Calculated properties

CsCo2P2 (I4/mmm); revTPSS; calculated band gap Eg: 0.00 eV
MgZn2Sb2 (#164); DFT-HSE06; average volume per atom: 23.6 Å3/atom
Li2RhSb (#216); DFT-PBEsol; density of states within about 0.2 eV of the Fermi energy: 0.458 states/eV per atom; avg. Fermi velocity vF: 6.853 10⁵ m/s; intraband plasma frequency ωp (isotropic average): 6.321 eV; orientation-averaged ρλ product: 8.871 10⁻¹⁶ Ω m²
ZrMoSiGe (#25); DFT-PBEsol; calculated band gap Eg: 0.00 eV
Zr4Mo4Al3Ga (#38); HSE12+SOC; density of states within about 0.4 eV of the Fermi energy: 0.378 states/eV per atom
AgCuZnSiTe4 (I-4); EV93; hole effective mass (harmonic mean over directions): 0.197 m_0
Ag5Al (#123), +0.75% uniaxial strain parallel to [100]; DFT-HSE06; calculated band gap Eg: 0.00 eV
HfSeH2 (#107); LDA+SOC; hole effective mass (harmonic mean over directions): 0.332 m_0